Simulation summary

Q: What does scalar-relativistic MP2 give for an isolated pair of neutral As and Hf atoms (lowest electronic state found, head-on collision, by centre-of-mass energy) (remark: not checked against measurements)?
A: The distance of closest approach (at 300 eV) is 0.893 Å and the distance of closest approach (at 1000 eV) is 0.665 Å.

Q: What does scalar-relativistic MP2 give for an isolated neutral Xe–Au atom pair (lowest electronic state found, head-on collision, by centre-of-mass energy) (remark: not checked against measurements)?
A: The distance of closest approach (at 3000 eV) is 0.573 Å.

Task: estimate the scalar-relativistic MP2 result for an isolated pair of neutral Ti and Rh atoms (lowest electronic state found, head-on collision, by centre-of-mass energy) (remark: not checked against measurements).
Answer: distance of closest approach (at 100 eV) 1.000 Å, distance of closest approach (at 300 eV) 0.798 Å, distance of closest approach (at 1000 eV) 0.591 Å and distance of closest approach (at 3000 eV) 0.4071 Å

Task: estimate the scalar-relativistic Hartree-Fock result for an isolated neutral Si–P atom pair (lowest electronic state found, head-on collision, by centre-of-mass energy) (remark: not checked against measurements).
Answer: distance of closest approach (at 1 eV) 1.665 Å, distance of closest approach (at 3 eV) 1.577 Å, distance of closest approach (at 10 eV) 1.403 Å, distance of closest approach (at 30 eV) 1.175 Å, distance of closest approach (at 100 eV) 0.862 Å and distance of closest approach (at 300 eV) 0.617 Å

Task: estimate the scalar-relativistic MP2 result for an isolated neutral K–Re atom pair (lowest electronic state found, head-on collision, by centre-of-mass energy) (remark: not checked against measurements).
Answer: distance of closest approach (at 300 eV) 0.842 Å and distance of closest approach (at 1000 eV) 0.609 Å

Task: estimate the scalar-relativistic ωB97M-V result for an isolated neutral Sr–Lu atom pair (lowest electronic state found, head-on collision, by centre-of-mass energy) (remark: not checked against measurements).
Answer: distance of closest approach (at 1 eV) 2.675 Å, distance of closest approach (at 3 eV) 2.265 Å, distance of closest approach (at 10 eV) 1.846 Å, distance of closest approach (at 30 eV) 1.514 Å, distance of closest approach (at 100 eV) 1.191 Å and distance of closest approach (at 300 eV) 0.933 Å

Q: What does scalar-relativistic Hartree-Fock give for an isolated neutral N–Si atom pair (lowest electronic state found, head-on collision, by centre-of-mass energy) (remark: not checked against measurements; the basis may hold a barely bound electron too tightly)?
A: The distance of closest approach (at 3000 eV) is 0.1749 Å.

Task: estimate the scalar-relativistic r2SCAN result for an isolated neutral B–Pt atom pair (lowest electronic state found, head-on collision, by centre-of-mass energy) (remark: not checked against measurements; lacks spin-orbit coupling, which matters here).
Answer: distance of closest approach (at 1 eV) 1.316 Å, distance of closest approach (at 3 eV) 1.276 Å, distance of closest approach (at 10 eV) 1.179 Å, distance of closest approach (at 30 eV) 1.031 Å and distance of closest approach (at 100 eV) 0.827 Å